Within r²SCAN+rVV10, tetragonal LiAgF₄ [I4/mcm] is found to have a computed band gap of 1.52 eV.